Simulation summary

Calculations on the reaction [C2H3O2]* + HfCp(NMe2)3 → NMe2* + [C2H3O2]Hf(C5H5)(NMe2)2 (HfCp(NMe2)3 = (cyclopentadienyl)tris(dimethylamido)hafnium) at a full inhibitor layer of acetic acid (bound by AcOH + OH* → C2H3O2* + H2O; 3.4 per nm²), less one molecule per cell, on a-SiO2 with an OH site density of 4.1 sites/nm² (surface cell area 1.45 nm²) with optB88-vdW//r2SCAN+rVV10 (remark: not checked against measurements; one patch of a glass that a learned potential made; the slab has a lower form) yield an energy of the adsorbed products relative to the separated reactants of -1.20 eV.

Calculations on the reaction MoH2(EtCp)2* → MoH2(cyclo[C(CH2CH2)CHCHCHCH])(EtCp)* + H* on Mo(110) with optB88-vdW//rev-vdW-DF2 (remark: this method puts whole depositions too far uphill) yield an energy of reaction with all species adsorbed separately of -0.45 eV.

With RPBE//rev-vdW-DF2, we obtain for conversion of the ring species cyclo[CCH(O)CH2CH2CCHCH2CH2]* to cyclo[CCH(O)CH2CH2CCHCH2CH]* with release of H* onto Ru(0001) (remark: not checked against measurements) an energy of reaction with all species adsorbed separately of -0.23 eV.

Calculations on *CH3F → *CH3 + *F on NbSi2(10-12) (Si-terminated) with rev-vdW-DF2 (remark: not checked against measurements) yield an energy of reaction with all species adsorbed separately of -2.25 eV.